{"formula": "Sn3Mg5K2", "sg": "I4/mmm", "xc": "r2SCAN", "average Bader charge of K [e]": 0.74, "average Bader charge of Mg [e]": 1.43, "average Bader charge of Sn [e]": -2.88}